First-principles data

Crystal, Symmetry, Functional, Result
Na5Ca2N, R-3m, r2SCAN+rVV10, crystal density 1.39 g/cm³; E_hull (compound itself excluded from the hull) 8 meV per atom; cohesive energy per atom 2.20 eV per atom; DOS at E_F 0.39 per eV per atom
OsPtP₄, "P2₁/c, #14", r2SCAN meta-GGA, formation enthalpy -0.55 eV per atom
Ba₂NiWO₆, "Fm-3m, #225", r2SCAN+U, net spin moment 0.00 μB per atom
TlAuTe(100) surface, "Pbca, #61", r2SCAN meta-GGA, ionization potential (IP) 4.01 eV